Simulation summary

Task: estimate the DFT-r2SCAN result for volume diffusion of silicon in molybdenum (remark: this method missed its lab check).
Answer: migration barrier of the Si_Mo–V_Mo complex 1.37 eV